Simulation summary

When a C atom (in a molecule with no bond to the surface; bonded to 2 H, N and C; one of 4 alike) of intact adsorbed SiH2(NEt2)2 on SiO2 (amorphous, 4.1 surface OH per nm²) (coverage 0.69 per nm²) is calculated with r2SCAN+rVV10 (remark: one small patch, and a learned potential made the glass; the surface is metastable, as it has a lower form), the bond distance R(C–H) is 1.10 Å, the bond distance R(C–N) is 1.46 Å, the bond distance R(C–C) is 1.52 Å and the height z (z = 0 at the top heavy atom of the adsorbate-free surface) is 0.6 Å.